With r2SCAN+rVV10, we obtain for the etch step (*N)2(*NH)SiF + HCl(g) → (*N)2SiClF···*NH2 (HCl adding across the Si-N back bond (to *NH)) on β-phase Si3N4 (0001) surface functionalized with OH at 6.0 groups/nm² and NH at 6.0 groups/nm² (periodic slab with a lateral area of 1.50 nm²) (remark: the surface is metastable, as it has a lower form) a change in outward dipole moment per cell from the initial surface to the adsorbed products of -0.08 e Å. With transition-state theory on RPBE with r2SCAN+rVV10's prefactor, we obtain for an isolated Co adatom on Mo(110) whose top layer contains Si at a fraction of 1/4 (remark: not checked against measurements; functionals disagree on its spin; the added element's arrangement is assumed) a rate constant k_hop(25 °C) per path, easiest direction of 26 s⁻¹, a rate constant k_hop(100 °C) per path, easiest direction of 4800 s⁻¹, a rate constant k_hop(250 °C) per path, easiest direction of 1.8e+06 s⁻¹ and a rate constant k_hop(400 °C) per path, easiest direction of 5e+07 s⁻¹. With PBEsol on r2SCAN+rVV10 geometries, we obtain for an m-HfO2 (-111) slab in vacuum (P21/c, 6 cation layers) (bare, doped with 1 Ti for Hf per 44 Å² cell, dopants in the second cation layer) (remark: not checked against measurements) a solution energy with chemical potentials set by rutile TiO2 and m-HfO2 of 0.297 eV per Ti and a dopant-induced shift in the vacuum-level step ΔE_vac (dopant side minus far side) of 0.04 eV. With PBEsol ΔSCF on r2SCAN+rVV10 geometries, we obtain for a surface Al atom (bonded to 6 O; 5.5 Å below the adsorbate-free surface's top heavy atom) beside reacted XeF2 (split into Xe (with no bond to the surface) and 2 × F (on Al)) on F-terminated amorphous Al2O3 (7.2 F nm⁻²) (coverage = 0.90/nm2) (remark: its lab check passed, but had no case like this; one small patch, and a learned potential made the glass; the surface is metastable, as it has a lower form; other products may be lower) a XPS chemical shift of Al 2p3/2 from the substrate component of -0.34 eV. Calculations on an O atom (of a hydroxyl; neighbours Zn at 1.98 Å (which has 5 O), In at 2.06 Å (5 O); H at 0.985 Å; 0.98 Å from the defect) at interstitial H (charge +1; as a hydroxyl; nearest metals Zn at 2.5 Å, In at 2.5 Å, In at 2.6 Å, Ga at 2.7 Å and In at 3.1 Å) in amorphous 2:1:1 indium-gallium-zinc oxide with LAK with a full core hole on r2SCAN geometries (remark: such values missed their lab check; a learned potential made the glass) yield an oxygen K-edge absorption threshold shift ΔE relative to the same atom in the absence of the defect of 1.87 eV and an O K-edge XAS spectral centroid relative to that of the same atom in the absence of the defect of 1.06 eV. With GGA-PBEsol, we obtain for rutile TiO2 with 2 La for Ti and 1 O vacancy in 8 formula units (lowest arrangement found, (001) film at +2% biaxial strain, space group P1, the ideal rutile cell's axes a ≤ b) (remark: not checked against measurements; the rutile cell is partly reconstructed) a cell length a of 5.207 Å, a lattice constant b of 5.226 Å, a c-axis lattice constant of 2.995 Å, a volume per formula unit of 39.52 Å³ and a max. cell-angle deviation from 90° of 13.5 deg. Calculations on the reaction BH2OC(CF3)(CHC(CF3)(O))* → BHOC(CF3)(CHC(CF3)(O))* + H* on Ir(111) with RPBE//rev-vdW-DF2 (remark: a bond is so stretched that an adsorbate may be little more than its pieces; the saddle has no imaginary mode on a rigid slab; the barrier may be too low, as DFT didn't follow the whole path; the barrier may be far too high, as the path may not begin at the reactant's lowest pose; the reactant is unbound in this method, so this means little) yield an activation energy (Ea) relative to the adsorbed reactant state of 0.35 eV. With transition-state theory on PBEsol with r2SCAN+rVV10's prefactor, we obtain for a single Cu adatom on one layer of pseudomorphic Au on W(110) (remark: not checked against measurements; the added element's arrangement is assumed) a rate constant k_hop(25 °C) per path, easiest direction of 1.7e+06 s⁻¹, a rate constant k_hop(100 °C) per path, easiest direction of 2.8e+07 s⁻¹, a rate constant k_hop(250 °C) per path, easiest direction of 7.1e+08 s⁻¹ and a rate constant k_hop(400 °C) per path, easiest direction of 4.2e+09 s⁻¹. With r2SCAN+rVV10, we obtain for a 180° domain wall on the (010) plane of Pca2_1 HfO2 (tetragonal distortion pattern preserved, polar layers offset by half a unit cell, strain perpendicular to the polar axis of 0% along a and +1.5% along b) (remark: not checked against measurements) a domain wall energy of 370.4 mJ/m², a barrier for the whole wall to move one step, with oxygen staying in its cation tetrahedron of 67.5 mJ/m², a threshold electric field for barrierless motion of the entire domain wall at 0 K (O stays in its cation tetrahedron) of 4.1 MV/cm, a polarization change across the domain wall, O staying in its cation tetrahedron of 103.8 μC/cm2 and an expansion normal to the domain wall of 7 pm. With r2SCAN-D4//ωB97X-D3(BJ), we obtain for dissociative electron capture by gaseous CoOI2 to give CoI2⁻ and atomic oxygen (remark: not checked against measurements; a ground state's spin is unsure; an electronic state is unsure) a 0 K thermochemical threshold energy of -0.24 eV. With r2SCAN with HSE06 band edges, we obtain for a Bi dopant on a Hf site in HZO (P-1) (ordered phase of the alloy) (remark: such peaks were too low in GaN; this method missed its lab check on levels) an Eem (radiative e⁻ capture, initial charge +1) of 2.47 eV. With optB88-vdW//rev-vdW-DF2, we obtain for the reaction MoI4* + SiCl3* → MoI3* + SiCl3I* on Si-terminated hexagonal MoSi2(10-11) (remark: the same calculation in rev-vdW-DF2 missed its lab check; the surface itself rearranges; close to its periodic image, so may depend on the cell's size; only an estimate, as no saddle converged; further bonds break past the saddle) a reaction barrier referenced to the separately adsorbed reactants of 0.60 eV. With r2SCAN+rVV10//rev-vdW-DF2, we obtain for the reaction 3 Al(CH3CH(CH2)CH3)3(g) + Ti(N(CH3)2)4(g) → Al3Ti(s) + 9 CH3C(CH2)CH3(g) + 4 CH3NCH2(g) + 13/2 H2(g) (remark: this method missed its lab check, putting depositions too far uphill) an electronic energy of reaction of 12.53 eV, a ΔG at 200 °C with each gas at 1 bar of -0.10 eV, a ΔG at 300 °C with each gas at 1 bar of -2.32 eV and a ΔG at 400 °C with each gas at 1 bar of -4.55 eV. With rev-vdW-DF2 on r2SCAN+rVV10 geometries, we obtain for Cr adatom on free-standing 1L 1H-MoTe2 with one top-face Te atom exchanged for O (remark: not checked against measurements; a trap on the path costs more to leave; assumes that the spin changes freely) a ΔE‡ for downward passage through the sheet, relative to the landing site on the upper face of 1.10 eV and a crossing barrier from the lower face to the upper face, with the landed adatom as initial state of 0.68 eV. With GGA-PBEsol, we obtain for S substituting for Al at the metastable form of the coincidence interface of Al3Sc(111) with N-terminated wurtzite AlN(000-1) (one solute atom per 1.16 nm², matched at 4:13 surface cells, rotated by 13.9°, AlN strained by 3.2% and 3.2%) (remark: not checked against measurements; an idealized interface, with no sites tried inside the AlN; the clean interface may be only metastable; the solute relaxes over 1 Å off that site) a lowest segregation energy, referenced to a substitutional site in bulk Al3Sc (negative values favour segregation) of -1.84 eV. With HISS, we obtain for a Ga vacancy with 3 added H near the amorphous Al2O3/amorphous InGaZnO4 interface (0.4 Å into the a-InGaZnO4 from interface 1) (remark: one site in one model; not checked against measurements) an energy required to remove 3 H as free atoms, with EF at the CBM of amorphous InGaZnO4 of 10.39 eV.